{"compound": "near-interface oxygen vacancy in the a-HfO2/a-SiO2 stack with 2 Al substituted for 2 Hf next to the vacancy", "system": "a-HfO2 side of interface 1, d = 1.2 Å", "method": "HSE06", "remark": "one site in one model; a nearby site is lower; a lower state of another sort isn't counted; a lower structure may be missing; includes a wider rearrangement of the stack; a hybrid's energy for a metal is a doubtful reference; not checked against measurements", "passivation reaction energy (negative if exothermic) exchanging atoms with fcc Al and hcp Hf (Fermi level at mid-gap of amorphous HfO2) [eV]": 2.15}